An In atom (neighbours O at 2.08, 2.12 and 2.14 Å; nearest metal Zn at 3.08 Å; 2.92 Å from the defect) with the most spin in its sphere at an O vacancy holding one H (charge 0; as H on metal; the missing O was bonded to 2 Ga and 1 Zn; nearest metals Ga at 1.8 Å, Ga at 1.8 Å, In at 3.0 Å, Zn at 3.1 Å and Zn at 4.0 Å) in amorphous InGaZnO4 of low density (5.24 g/cm³) was studied in r2SCAN (remark: not checked against measurements; a learned potential made the glass; this method's Ga and In couplings were 30 to 70% too small in two measured radicals; the isotropic part lacks core polarization; this form is never the stable one in HSE06), where its ¹¹⁵In hyperfine tensor average (Axx + Ayy + Azz)/3 equals 7109 MHz, its ¹¹⁵In A-tensor principal value (smallest by absolute value) equals 7007 MHz, its ¹¹⁵In HFCC (intermediate-magnitude principal component) equals 7009 MHz and its ¹¹⁵In hyperfine coupling tensor principal component (largest in magnitude) equals 7313 MHz.